Q: What does r2SCAN+rVV10 give for Pb2OClF(001) on a BaMg2P2(10-11) substrate?
A: The work of separation is 0.648 J/m², the shortest distance across is 1.91 Å and the interface dipole is 0.525 eV.

Q: What does r2SCAN+rVV10 give for Ba2CaWO6(112) on a ZnTe(110) substrate?
A: The work of separation is 0.766 J/m², the shortest distance across is 1.90 Å and the interface dipole is -0.955 eV.

Task: estimate the r2SCAN+rVV10 result for Na2S(111) on a CuInS2(110) substrate, fit 2.
Answer: work of separation 0.493 J/m², shortest distance across 2.53 Å and interface dipole -2.17 eV

Q: What does r2SCAN+rVV10 give for Fm-3m Cu(111) on P6/mmm YCu5(0001)?
A: The work of separation is 3.44 J/m², the shortest distance across is 2.47 Å and the contact potential is 0.336 eV.

Task: estimate the r2SCAN+rVV10 result for Hf5Si3(0001) on a Cu(111) substrate.
Answer: work of separation 3.42 J/m², shortest distance across 2.32 Å and contact potential -1.88 eV

Q: What does r2SCAN+rVV10 give for ScAlN2(010) [wurtzite (10-10)] on a Bi12SiO20(100) substrate, fit 2?
A: The work of separation is 1.78 J/m² and the shortest distance across is 1.98 Å.

Task: estimate the r2SCAN+rVV10 result for AlInN2(100) [wurtzite (11-20)] on a Ta3N5(110) substrate, fit 2.
Answer: work of separation 1.98 J/m², shortest distance across 1.87 Å and interface dipole 0.510 eV

Task: estimate the r2SCAN+rVV10 result for Rh(001) on δ-MoN-structured MoN(10−11).
Answer: work of separation 4.37 J/m², work of adhesion (at most twice the metal's surface energy) 4.37 J/m², contact angle 65.0 degrees and spacing 1.89 Å

Task: estimate the r2SCAN+rVV10 result for Cd(10-10) on a B13C2(01-15) substrate.
Answer: work of separation 2.04 J/m², shortest distance across 2.26 Å and contact potential -1.35 eV

Task: estimate the r2SCAN+rVV10 result for YAg(111) on an InSe(0001) [P63/mmc] substrate, fit 2 (remark: this method failed a lab check: work of separation).
Answer: work of separation 2.16 J/m²

Task: estimate the r2SCAN+rVV10 result for Cmcm ZrSi(111) on Pmmn Cu3Al(001).
Answer: work of separation 2.78 J/m², shortest distance across 2.20 Å and contact potential -0.604 eV

Task: estimate the r2SCAN+rVV10 result for Cmcm V2B3(010) on Fm-3m NdSe(100).
Answer: work of separation 1.76 J/m², shortest distance across 2.45 Å and contact potential 1.55 eV

Q: What does r2SCAN+rVV10 give for Fm-3m CaTe(100) on P4mm PbTiO3(100)?
A: The work of separation is 0.641 J/m², the shortest distance across is 2.40 Å and the interface dipole is 0.677 eV.

Q: What does r2SCAN+rVV10 give for Au(111) on a FeGa3(111) substrate (remark: this method failed a lab check: work of separation)?
A: The work of separation is 2.32 J/m².

Task: estimate the r2SCAN+rVV10 result for Pnma Sb2S3(101) on R-3m KYS2(10-11).
Answer: work of separation 0.513 J/m², shortest distance across 2.43 Å and interface dipole 1.74 eV

Task: estimate the r2SCAN+rVV10 result for La2SiO5(10-1) on a Lu2SiO5(11-1) substrate.
Answer: work of separation 1.61 J/m², shortest distance across 2.21 Å and interface dipole -0.222 eV